Calculated properties

Task: estimate the DD-PBE0 on HSE06 geometries result for a pair made of an O interstitial and a Ti substitutional on Hf in ferroelectric orthorhombic hafnium(IV) oxide (charge -1, spin 1/2, about C1 symmetry, nucleus: O with 1 O at 2.02 Å and 3 Hf at 2.06 to 2.35 Å, part of the defect and with the most spin) (remark: this charge is never the stable one; the electron may be partly the host's own).
Answer: isotropic ¹⁷O hyperfine coupling a -58.5 MHz, axial ¹⁷O hyperfine coupling b (A∥ = a + 2b) -87.8 MHz, quadrupole coupling eQVzz/h of ¹⁷O -7.67 MHz and net spin on the atom (in its Voronoi cell) 0.533 electrons

Q: What does DD-PBE0 on HSE06 geometries give for a pair made of a N substitutional on O and a Ga substitutional on Al in alpha-aluminum(III) oxide (R-3c, No. 167) (charge +2, spin 1/2, about C1 symmetry, nucleus: O with 4 Al at 1.84 to 2.01 Å, 2.41 Å from the atom with the most spin)?
A: The isotropic ¹⁷O hyperfine coupling a is -15.6 MHz, the axial ¹⁷O hyperfine coupling b (A∥ = a + 2b) is -12.8 MHz, the quadrupole coupling eQVzz/h of ¹⁷O is 2.38 MHz and the net spin on the atom (in its Voronoi cell) is 0.069 electrons.